a-SiO2 slab with 4.1 surface OH per nm², Hf(NO3)4 adsorbed, supercell area 1.45 nm², p_gas = 10 Pa | transition-state theory on HSE06-D3(BJ)//r2SCAN+rVV10 (remark: not checked against measurements; one patch of a glass that a learned potential made; the slab has a lower form) | lg θ_eq for molecular adsorption at 250 °C, with no reactions considered -3.7